AgAsF4 (P4/mmm) was studied in PBEsol, where its electron effective mass equals 0.49 m_e.
LiSrSb (P4/nmm) was studied in r2SCAN (remark: doubtful), where its electron effective mass equals 0.54 m_e.
MgIn2GeN4 (I-4) was studied in HLE17, where its electron effective mass equals 0.15 m_e.
Sb4Se4TeS (P2/m) was studied in r2SCAN+D3(BJ) (remark: doubtful: the gap is so narrow that the bands may be inverted), where its electron effective mass equals 0.15 m_e.
Within r2SCAN+rVV10, Ge2HfO4 (P4_2/mbc) is found to have an electron effective mass of 0.63 m_e.
Within PBEsol, FrRb2Ag3Sb2 (R-3m) is found to have an electron effective mass of 0.27 m_e.
Within rVV10, Al2S2Te (C2/m) is found to have an electron effective mass of 0.65 m_e.
Cs2LiOCl (P4/mmm) was studied in MS0, where its electron effective mass equals 0.43 m_e.
Within PBEsol, InGa4P5 (Imm2) (remark: doubtful) is found to have an electron effective mass of 0.10 m_e.
Within rSCAN, Li2InAlSe4 (I-4) is found to have an electron effective mass of 0.29 m_e.
CdSbO2F (P2_1/m) was studied in r2SCAN, where its electron effective mass equals 1.15 m_e.
NaAlS2 (R3m) was studied in r2SCAN, where its electron effective mass equals 0.46 m_e.
Within PBEsol, LiC2N2Br (C2/m) (remark: doubtful) is found to have an electron effective mass of 1.47 m_e.
Cs2AuCl (R3m) was studied in SCAN+rVV10, where its electron effective mass equals 0.44 m_e.
Within mBEEF, NaLi2YP2 (P-3m1) is found to have an electron effective mass of 0.49 m_e.
CdZn3SeTeS2 (Amm2) was studied in r2SCAN, where its electron effective mass equals 0.15 m_e.
Within r2SCAN+rVV10, CdMg6S7 (R3m) is found to have an electron effective mass of 0.31 m_e.
Within r2SCAN, InBr2I (C2/m) is found to have an electron effective mass of 0.42 m_e.
Within r2SCAN, Ga3BP4 (Cm) is found to have an electron effective mass of 0.36 m_e.
Cu2Ga4As2SeS3 (C2) was studied in r2SCAN, where its electron effective mass equals 0.09 m_e.
Within r2SCAN-L, Ba2LuAsO6 (Fm-3m) is found to have an electron effective mass of 0.39 m_e.
Within SCAN, ZrAgIn (F-43m) (remark: doubtful: the gap is so narrow that the bands may be inverted) is found to have an electron effective mass of 0.20 m_e.
CaPbSO6 (P312) was studied in LDA, where its electron effective mass equals 0.43 m_e.
Within SG4, CdHg2MgTe4 (I-4) is found to have an electron effective mass of 0.04 m_e.